Simulation summary

gas-phase reaction e + TiH2Cl2 → TiH2Cl + Cl⁺ + 2e | r²SCAN-D4//ωB97X-D3(BJ) (remark: not checked against measurements) | thermodynamic threshold energy at 0 K 17.64 eV
gas-phase dissociation SnMe3(OH) → SnMe3 + OH | ωB97M-V//ωB97X-D3(BJ) (remark: not checked against measurements) | bond dissociation energy at 0 K 4.08 eV
Mg_Ir defect 3.5 Å beneath the Si-terminated (011) surface of IrSi, axes b < a < c | rev-vdW-DF2 | Mg height above the topmost atoms of the clean surface -3.27 Å | off-centre displacement of the magnesium atom 0.25 Å | minimum Mg–Si interatomic distance 2.53 Å | minimum Mg–Ir interatomic distance 2.70 Å | atoms-in-molecules (AIM) charge of magnesium 1.53 e | largest atomic displacement in the host lattice 0.36 Å
a-InGaZnO4 (low density, 4.75 g/cc), O atom (bonded to 2 In and 1 Zn; 3.52 Å from the defect) at an O vacancy holding one H (charge -1; as H on metal; the missing O was bonded to 1 In, 1 Ga and 1 Zn; nearest metals In at 1.7 Å, Zn at 1.8 Å, Ga at 2.3 Å, In at 3.7 Å and In at 4.2 Å) | r2SCAN meta-GGA (remark: not checked against measurements; a learned potential made the glass; metals trap two of the electrons, and in HSE06 such forms are almost never as stable as charge +1; without the cell's charged background, about 0.2 eV higher per unit of positive charge; with the core hole its sign may differ) | initial-state ΔBE(O 1s) vs. the O mean in the defect-free film -0.52 eV | O 1s binding energy shift without final-state effects, relative to the same atom in the absence of the defect 0.14 eV
a 3-atom In cluster on monolayer MoS2, unreacted with the surface | rev-vdW-DF2 (remark: the same calculation in r2SCAN+rVV10 missed its lab check; the heaped form may be barely stable, or a saddle) | energy of the heaped or upright form less the flat-lying form 0.53 eV
HfSiO4 [I41/amd], vacancy of Hf, net spin 0 μB at charge -2 and 1 μB at charge -3 | HSE06 hybrid DFT (remark: a lower electronic state was found; one charge is never the lowest (negative U); one vibration describes it poorly; such barriers missed their lab check, and real ones can be far lower) | classical electron-capture energy barrier from the crossing of the configuration-coordinate curves, initial charge -2 0.00 eV | Marcus barrier for electron capture in charge state -2 0.11 eV | classical barrier for hole capture at charge state -3 (configuration-coordinate diagram) 0.03 eV | Marcus barrier for hole capture in charge state -3 0.12 eV
elementary step Si2Cl6_ad → 2 SiCl3_ad on Si-terminated Mo3Si(110) | rev-vdW-DF2 (remark: this method missed its lab check; only an estimate, as no saddle converged) | activation barrier relative to the adsorbed reactant 0.08 eV | ETS − E(gas-phase reactant) -0.58 eV
SiH4(ads) → SiH3(ads) + H(ads) on the W(110) surface | optB88-vdW//rev-vdW-DF2 (remark: the same calculation in rev-vdW-DF2 missed its lab check; it probably has a faster way to split) | activation barrier relative to the adsorbed reactant 0.02 eV | ETS − E(gas-phase reactant) -2.44 eV